## Ag4B4TeSSe6 [P1]
PET-OMAD-S (machine-learned potential) results
incompressibility: 71 GPa

## ZnCoTe2O6 [P21/c]
DFT-r2SCAN results
incompressibility: 94 GPa

## MoIr2Al [P4/mmm]
PET-OMAD-S (machine-learned potential) results
incompressibility: 269 GPa

## Co2Ag5Al [P4mm]
MACE-MPA-0 (machine-learned potential) results
incompressibility: 102 GPa